Formula & System & Theory & Remark & Cl 2p3/2 BE (vs. EF, one-point calibration to experiment) [eV] \\
\hline
bare (110) face of NiAl & Cl atom (bonded to B) of intact adsorbed BCl3, θ = 1.08 nm⁻² & PBEsol ΔSCF on r²SCAN+rVV10 geometries & its lab check passed, but had no case like this & 198.85 \\